an O vacancy holding one H in amorphous In-W oxide (In:W = 14:1), mean over sites by HISS + transition-state theory with r2SCAN prefactors (remark: a learned potential made the glass; not checked against measurements; only 6 of 12 sites gave a value; in r2SCAN it would probably ionise first at most sites) => log10 of the lowest-barrier hop's rate per second (charge +1, from H on metal to a hydroxyl, at 100 °C) -6.8, log10 of the lowest-barrier hop's rate per second (charge +1, from H on metal to a hydroxyl, at 250 °C) -1.1, log10 of the lowest-barrier hop's rate per second (charge +1, from H on metal to a hydroxyl, at 400 °C) 2.1
a-In-Si-O (In:Si = 14:1) containing an H_i defect, mean over sites by DD-PBE0 + transition-state theory with r2SCAN prefactors (remark: a learned potential made the glass; not checked against measurements; in r2SCAN it would probably ionise first at some sites) => log10 of the lowest-barrier hop's rate per second (charge -1, H moves among the metals, at 100 °C) 2.1, log10 of the lowest-barrier hop's rate per second (charge -1, H moves among the metals, at 250 °C) 5.3, log10 of the lowest-barrier hop's rate per second (charge -1, H moves among the metals, at 400 °C) 7.1
oxygen vacancy in amorphous SnO2, mean over sites by DD-PBE0 + transition-state theory with r2SCAN prefactors (remark: a learned potential made the glass; not checked against measurements; leaves out hops that are too fast for the theory, which lowers the mean) => log10 of the lowest-barrier hop's rate per second (charge +2, the vacancy moves, at 100 °C) 2.0, log10 of the lowest-barrier hop's rate per second (charge +2, the vacancy moves, at 250 °C) 5.1, log10 of the lowest-barrier hop's rate per second (charge +2, the vacancy moves, at 400 °C) 6.9
O vacancy filled by one H in amorphous InGaZnO4, mean over sites by DD-PBE0 + transition-state theory with r2SCAN prefactors (remark: a learned potential made the glass; not checked against measurements; in r2SCAN it would probably ionise first at some sites) => log10 of the lowest-barrier hop's rate per second (charge +1, H moves among the metals, at 100 °C) -11.6, log10 of the lowest-barrier hop's rate per second (charge +1, H moves among the metals, at 250 °C) -4.5, log10 of the lowest-barrier hop's rate per second (charge +1, H moves among the metals, at 400 °C) -0.5
one F atom replacing one O atom in amorphous In-Ga-Zn oxide (In:Ga:Zn atomic ratio 1:2:1), mean over sites by DD-PBE0 + transition-state theory with r2SCAN prefactors (remark: a learned potential made the glass; not checked against measurements; a lower hop is often missed; one hop doesn't show how mobile it is) => log10 of the lowest-barrier hop's rate per second (charge +1, F moves to another place, at 100 °C) -11.3, log10 of the lowest-barrier hop's rate per second (charge +1, F moves to another place, at 250 °C) -4.3, log10 of the lowest-barrier hop's rate per second (charge +1, F moves to another place, at 400 °C) -0.4
interstitial O in amorphous In-Zn oxide (In:Zn = 5:1), mean over sites by r2SCAN + transition-state theory (remark: a learned potential made the glass; not checked against measurements; it may sooner change its charge at most sites; a lower hop is often missed) => log10 of the lowest-barrier hop's rate per second (charge 0, the O-O bond passes to another pair of O, at 100 °C) -1.1, log10 of the lowest-barrier hop's rate per second (charge 0, the O-O bond passes to another pair of O, at 250 °C) 3.0, log10 of the lowest-barrier hop's rate per second (charge 0, the O-O bond passes to another pair of O, at 400 °C) 5.3
H_O in a-InTiO (In:Ti = 5:1), mean over sites by HSE06 (relaxed in HSE06) + transition-state theory with r2SCAN prefactors (remark: a learned potential made the glass; not checked against measurements; in r2SCAN it would probably ionise first at some sites) => log10 of the lowest-barrier hop's rate per second (charge +1, H moves among the metals, at 100 °C) -5.4, log10 of the lowest-barrier hop's rate per second (charge +1, H moves among the metals, at 250 °C) -0.1, log10 of the lowest-barrier hop's rate per second (charge +1, H moves among the metals, at 400 °C) 2.9
oxygen vacancy in amorphous In–Zn–O (In:Zn = 1:3), mean over sites by HISS + transition-state theory with r2SCAN prefactors (remark: a learned potential made the glass; not checked against measurements) => log10 of the lowest-barrier hop's rate per second (charge +2, the vacancy moves, at 100 °C) 4.3, log10 of the lowest-barrier hop's rate per second (charge +2, the vacancy moves, at 250 °C) 6.8